r2SCAN predicts that trigonal lanthanum aluminum silicide La3Al4Si6 (P-3m1, #164) has a rigidity modulus of 43 GPa and a Young modulus of 109 GPa.
optB86b-vdW predicts that orthorhombic N7O16Sb8PF48 (Immm, #71) has a ρ_calc of 3.41 g/cm3 and an energy relative to competing phases of 49 meV per atom.
HSE06 predicts that AgInTeSe (Cc) has a computed Eg^dir of 0.92 eV and a computed band gap in the presence of spin-orbit coupling of 0.78 eV.
r2SCAN+rVV10 predicts that rhombohedral PbSb2Te4 (R-3m, #166) has a rigidity modulus of 22 GPa and a Young modulus of 54 GPa.